Computed values

| Compound | Space group | System | Functional | Depth of Ce³⁺'s 5d level below the conduction band [eV] |
|---|---|---|---|---|
| Ca3Gd9Al13Si7O44N4 | C2, No. 5 | - | PBEsol, at the excited state's structure | 0.75 |
| LiGd2SiB3O10 | P2_1, No. 4 | - | r2SCAN+U, at the excited state's structure | 0.79 |
| Cs2LuYSi2S8 | P2_1, No. 4 | - | PBEsol, at the excited state's structure | 0.62 |
| SrCaBN2Cl | Pnma, No. 62 | - | r2SCAN+U, at the excited state's structure | 0.99 |
| LiYAlPN4 | I-4 | - | r2SCAN+U, at the excited state's structure | 1.11 |
| LaOI | P4/nmm, No. 129 | - | PBEsol, at the excited state's structure | 0.48 |
| La3Si6N11 | P4bm, No. 100 | site: La1 | r2SCAN+U, at the excited state's structure | 0.64 |